Computed values

## CrO2 in R3m
vdW-DF-cx results
stiffness matrix element C33: 54.73 GPa
stiffness matrix element C44: 15.29 GPa
polycrystalline Poisson's ratio ν (Hill average): 0.251

## Sr2AgO2I in R-3m
vdW-DF results
stiffness matrix element C33: 79.42 GPa
stiffness matrix element C44: 13.97 GPa
polycrystalline Poisson's ratio ν (Hill average): 0.319
longitudinal acoustic velocity (polycrystalline average): 3.844 km/s
polycrystalline shear wave velocity: 1.981 km/s
θD from the mean sound velocity: 221.3 K